Simulation summary

crystal & symmetry & case & theory & remark & result \\
\hline
iridium nickel germanide (Ir$_{2}$NiGe$_{4}$) & - & (001) surface slab, around 11 Å in thickness, indices relative to the ordered structure's axes, outermost Ir exchanged for Ru & HSE06 & - & work function 4.30 eV \\
Nb5Cr4Al & P4/mmm & - & r2SCAN & - & density of states within about 0.2 eV of the Fermi level 0.687 states/eV per atom \\
intermetallic CaPdIn & P31m & point defect Pt$_\text{Pd}$ (next to 3 Ca and 6 In), 1 of 9 replaced & LDA & - & density of states within about 0.4 eV of the Fermi level 0.489 states/eV per atom \\
CrTeSe$_{4}$ & P2/m & - & rev-vdW-DF2 & - & density 5.877 g/cm³; mean distance to the nearest neighbour 2.560 Å; mean distance from Te to its 6 nearest neighbours 2.783 Å; mean distance from Cr to its 6 nearest neighbours 2.524 Å \\
magnesium indium aluminum selenide (MgInAlSe$_{4}$) & I$\bar{4}$ & point defect Ge$_\text{Al}$, 1 of 8 replaced & N12 & doubtful: it includes the strain energy of another functional's geometry & substitution energy 2.08 eV \\
intermetallic Sr$_{2}$MgBi$_{2}$ (110) & Cmc2$_{1}$ & 18.8-Å-thick slab & optB88-vdW & - & ionization potential 2.65 eV \\
intermetallic MgCd$_{2}$Ga & Cmcm & - & PBEsol & - & density 6.605 g/cm³; lattice constant a 3.136 Å; lattice constant b 11.11 Å; mean distance from Mg to its 12 nearest neighbours 3.107 Å; mean distance from Cd to its 12 nearest neighbours 3.067 Å \\
beryllium zinc selenide (BeZn$_{3}$Se$_{4}$) & R3m & (11$\bar{2}$0) facet, 9.7-Å-thick slab & r2SCAN & - & electron affinity 3.36 eV \\
gold aluminum sulfide (AuAlS$_{2}$) & C2/c & (001) facet, 14.6-Å-thick slab & HSE12s & - & electron affinity 3.89 eV \\
intermetallic Ca$_{2}$Pt$_{4}$ZnSn$_{3}$ & P$\bar{4}$m2 & point defect Zn$_\text{i}^{×}$, 30 atoms per supercell, pure elements as reference & HSE06 & doubtful: it includes the strain energy of another functional's geometry & formation energy 1.07 eV \\
intermetallic Ag$_{8}$In (100) & I4/mmm & 13.0-Å-thick slab & r2SCAN & - & surface energy 1.01 J/m2 \\
indium gallium nitride (In$_{3}$GaN$_{4}$) & P$\bar{4}$m2 & point defect B$_\text{Ga}$, 1 of 8 replaced & PBEsol & - & substitution energy 1.12 eV \\